Calculations on C on O's site with added H near the interface of amorphous SiO2 on amorphous InGaZnO4 (4.0 Å into the amorphous InGaZnO4 from interface 1) with r2SCAN (remark: one site in one model; the passivant doesn't stay bonded at the defect; this method missed its lab check) yield an O-H bond length, charge state +7 of 0.975 Å, a harmonic O-H stretch frequency at charge +7 of 3560 cm-1, an anharmonic ν(O-H), q = +7 of 3330 cm-1, a harmonic O-D stretching-mode wavenumber in the +7 charge state of 2592 cm-1 and an anharmonic O–D stretching-mode wavenumber (q = +7) of 2470 cm-1.
With r2SCAN, we obtain for an O dangling bond (backed by one Si) with added OH near the interface of SiO2 on the polar faces of 4H-SiC (3.3 Å from interface 1 on the amorphous SiO₂ side, Si-face (0001) 4H-SiC/SiO₂ interface) (remark: one site in one model; this method missed its lab check) an O-H bond length, charge state 0 of 0.978 Å, a harmonic O-H stretch frequency at charge 0 of 3512 cm-1, an anharmonic ν(O-H), q = 0 of 3281 cm-1, a harmonic O-D stretching-mode wavenumber in the 0 charge state of 2557 cm-1 and an anharmonic O–D stretching-mode wavenumber (q = 0) of 2434 cm-1.
Calculations on an N vacancy with added H near the interface of Al2SiO5 on GaN(0001) (0.8 Å into the GaN from interface 2, the N face, (000-1), of GaN against Al2SiO5) with r2SCAN (remark: one site in one model; the passivant doesn't stay bonded at the defect; its depth differs with its charge; this method missed its lab check) yield an O-H bond length, charge state +2 of 1.015 Å, a harmonic O-H stretch frequency at charge +2 of 2786 cm-1, an anharmonic ν(O-H), q = +2 of 2316 cm-1, a harmonic O-D stretching-mode wavenumber in the +2 charge state of 2028 cm-1 and an anharmonic O–D stretching-mode wavenumber (q = +2) of 1787 cm-1.